compound; system; method; remark; core-level Cu 2p3/2 binding energy (from the Fermi level, calibrated to one measured line) [eV]; core-level Cu 2p3/2 binding-energy shift (relative to the substrate's own line) [eV]; initial-state part of the Cu 2p3/2 shift (relative to the substrate's own line) [eV]; final-state (screening) part of the Cu 2p3/2 shift (relative to the substrate's own line) [eV]
bare Cu(111) surface; "surface Cu atom (bonded to 9 Cu, and to Si of the adsorbate; level with the adsorbate-free surface's top heavy atom; one of 2 alike) beside reacted SiH2I2 (split into H2ISi (on Cu) and I (on Cu)), surface concentration Γ = 1.14 nm⁻²"; r2SCAN ΔSCF on r2SCAN+rVV10 geometries; "its lab check passed, but had no case like this; other products may be lower"; 932.81; 0.01; -0.08; 0.09